We ran r²SCAN on the (210) face of ZnPtY (Pnma, orthorhombic) (Pt-terminated, with Y beneath) and found that its tensile surface stress averaged over directions is 1.0 N/m. We ran r²SCAN on the (010) face of ZnB₃O₇H₃ (P2₁/c, monoclinic) (B-terminated, with OH beneath) and found that its tensile surface stress averaged over directions is 0.0 N/m. We ran r2SCAN+rVV10 on the (010) face of Mg₂Ba₃Sb₄ (C2/m, monoclinic) (Mg2Ba3Sb4-terminated, with Mg2Ba3Sb4 beneath) and found that its tensile surface stress averaged over directions is 0.2 N/m. When the (110) face of Bi₃Sc₄Te (Cmmm, orthorhombic) (terminated by a half-occupied layer of BiTe, with 2 Sc beneath) is calculated with r2SCAN+rVV10, the tensile surface stress averaged over directions is -0.2 N/m. We ran r2SCAN+rVV10 on the (001) surface of Ba3ScBi3 (P21/c) (ending in Ba over Bi) and found that its tensile surface stress averaged over directions is 0.1 N/m. When the (11-20) face of TiSrO₃ (R-3c, rhombohedral) (terminated by 2 O, with O beneath) is calculated with r²SCAN, the tensile surface stress averaged over directions is -0.1 N/m. We ran r²SCAN on the (131) face of Sc₂Se₂S (C2/m, monoclinic) (S-terminated, with Sc₄Se₄ beneath) and found that its tensile surface stress averaged over directions is 0.9 N/m. We ran r2SCAN+rVV10 on the (10-1) face of Bi₃SbSe₃ (P2₁/m, monoclinic) (Bi-terminated, with Sb beneath) and found that its tensile surface stress averaged over directions is 0.4 N/m. When the (211) face of VTbB₄ (Pbam, orthorhombic) (VTbB4-terminated, with VTbB4 beneath) is calculated with r²SCAN, the tensile surface stress averaged over directions is 1.9 N/m. When the (010) face of HgCu₂SiS₄ (Pmn2₁, orthorhombic) (terminated by 2 S, with 2 Cu beneath) is calculated with r²SCAN, the tensile surface stress averaged over directions is 0.0 N/m. When the (101) surface of Ca3Ir2C (C2/c) (ending in Ca over Ir) is calculated with r²SCAN, the tensile surface stress averaged over directions is 1.2 N/m. When the (10-12) face of TiTe (P6₃/mmc, hexagonal) (Te-terminated, with 2 Ti beneath) is calculated with r²SCAN, the tensile surface stress averaged over directions is 1.6 N/m. We ran r²SCAN on the (001) face of Sc₆BiS₄ (Cmcm, orthorhombic) (terminated by a half-occupied layer of Sc, with S, Sc, S and Sc beneath) and found that its tensile surface stress averaged over directions is 0.2 N/m. We ran r²SCAN on the (101) face of Co₂LaB₂ (I4/mmm, tetragonal) (B-terminated, with Co beneath) and found that its tensile surface stress averaged over directions is 0.8 N/m. We ran r²SCAN on the (10-10) surface of NaSm3SiS7 (P63) (ending in half a plane of Na over S) (remark: 4f levels left out) and found that its tensile surface stress averaged over directions is 0.7 N/m. We ran r²SCAN on the (001) face of Pr₄Na₂O₂Cl₉ (P2₁/m, monoclinic) (Cl-terminated, with 2 Na beneath) (remark: 4f levels left out) and found that its tensile surface stress averaged over directions is 0.0 N/m.